Simulation summary

compound & space group & system & method & remark & result & measured \\
\hline
ordered BeS$_{0.5}$Se$_{0.5}$ & I$\bar{4}$2d & -3% biaxial strain in the (100) plane, other dimensions held & TASK & - & m$_h$* (harmonic average over directions) 0.473 m_e & - \\
NiAs-type MgTe & P63/mmc & +1% uniaxial strain along [11-20] & MN12-L & - & m$_h$* (harmonic average over directions) 0.406 m_e & - \\
AlTiTaO$_6$ & P4$_2$nm & - & DFT (r2SCAN) & - & m$_h$* (harmonic average over directions) 1.877 m_e & - \\
ordered CuIn$_{0.5}$Al$_{0.5}$O$_2$ & P2/m & +1% biaxial strain in the (100) plane, other dimensions held & DFT-PBEsol & doubtful & m$_h$* (harmonic average over directions) 1.177 m_e & - \\
IrAsTe & Pca21 & -2.25% uniaxial strain along [010], other dimensions held & DFT-PBEsol & - & m$_h$* (harmonic average over directions) 0.326 m_e; median optical excitation energy 3.465 eV; strain energy 10.39 meV atom⁻¹; uniaxial stress (tension positive) -7.680 GPa & - \\
alpha-KrF2 & I4/mmm & at 2 GPa & vdW-DF2 & doubtful & m$_h$* (harmonic average over directions) 3.098 m_e & - \\
Sr$_3$Ca$_3$HfO$_8$ & C2/m & -1% uniaxial strain along [001] & DFT (r2SCAN) & doubtful & m$_h$* (harmonic average over directions) 1.207 m_e & - \\
CsBe$_2$I$_5$ & C2 & - & SCAN & doubtful & m$_h$* (harmonic average over directions) 0.927 m_e & - \\
SrO$_3$ & P$\bar{4}$2$_1$m & - & DFT-PBEsol & - & m$_h$* (harmonic average over directions) 1.711 m_e; G$_H$ 45.17 GPa; Hill Young's modulus E$_H$ 114.2 GPa; elastic stiffness constant C$_{11}$ 137.9 GPa; elastic stiffness constant C$_{12}$ 80.22 GPa & - \\
CuInCl4 & C2/m & - & rev-vdW-DF2 & doubtful & m$_h$* (harmonic average over directions) 3.192 m_e & - \\
HgCd$_2$SSe$_2$ & Cm & - & TASK & - & m$_h$* (harmonic average over directions) 0.295 m_e & - \\
C$_4$Br$_2$F$_6$Te & C2/c & at 4.5 GPa & r2SCAN+rVV10 & - & m$_h$* (harmonic average over directions) 1.505 m_e & - \\
cinnabar-type HgSe & P3221 & at 1 GPa & rev-vdW-DF2 & - & m$_h$* (harmonic average over directions) 0.966 m_e & HgSe (zinc blende, F-43m) at ambient pressure: hole mass 0.78 m_e (single value) \\
Cs$_2$PbZn$_2$S$_4$ & C2/m & +1.6% biaxial strain in the (001) plane & DFT (LDA) & - & m$_h$* (harmonic average over directions) 1.199 m_e & - \\
ordered Hg$_{0.25}$Zn$_{0.75}$S$_{0.75}$Te$_{0.25}$ & P3m1 & - & TASK & - & m$_h$* (harmonic average over directions) 0.338 m_e & - \\
ScGaN2 & P-3m1 & - & DFT (r2SCAN) & - & m$_h$* (harmonic average over directions) 0.588 m_e; median optical excitation energy 5.980 eV & - \\
GeIBr$_2$ & C2/m & - & rev-vdW-DF2 & doubtful & m$_h$* (harmonic average over directions) 2.414 m_e & - \\
C$_6$H$_8$N$_2$O$_2$ & P2$_1$/c & - & DFT (LDA) & - & m$_h$* (harmonic average over directions) 2.775 m_e & - \\
Ga$_4$SiC$_4$ & P6$_3$mc & +0.75% biaxial strain in the (0001) plane & DFT-PBEsol & - & m$_h$* (harmonic average over directions) 0.478 m_e; average in-plane stress (tensile positive) 3.247 GPa & - \\
beta-SnS & Cmcm & +2% biaxial strain in the (010) plane & DFT (r2SCAN) & - & m$_h$* (harmonic average over directions) 0.151 m_e; strain energy 6.906 meV atom⁻¹; average in-plane stress (tensile positive) 2.207 GPa & unstrained SnS (orthorhombic, Pnma): hole mass 0.95 m_e (density-of-states) \\
tetragonal calcium titanium oxide & - & +1.5% uniaxial strain along [110], other dimensions held & r2SCAN+D3(BJ) & doubtful & m$_h$* (harmonic average over directions) 1.962 m_e & - \\
RbIBr$_2$ (rubidium dibromoiodate) & R$\bar{3}$m & +2.4% uniaxial strain along [0001], other dimensions held & MS1 & doubtful & m$_h$* (harmonic average over directions) 2.595 m_e & - \\
Be3N2 & P63/mmc & +1.5% biaxial strain in the (0001) plane & DFT-PBEsol & - & m$_h$* (harmonic average over directions) 0.777 m_e; strain energy 4.921 meV atom⁻¹; average in-plane stress (tensile positive) 8.067 GPa & - \\
C$_2$H$_6$N$_4$S$_2$ (dithiobiurea) & P2$_1$/c & - & r2SCAN+rVV10 & doubtful & m$_h$* (harmonic average over directions) 2.535 m_e & - \\